trigonal Sr$_{6}$N$_{3}$HCl$_{2}$ (P$\bar{3}$m1, no. 164) by DFT (r2SCAN) => 2p orbital population per N atom (occupied states) 4.9, occupied N 2p band centre relative to the VBM -0.32 eV, 1s orbital population per H atom (occupied states) 1.6, occupied H 1s band centre relative to the VBM -3.02 eV, 3p orbital population per Cl atom (occupied states) 5.8, occupied Cl 3p band centre relative to the VBM -4.87 eV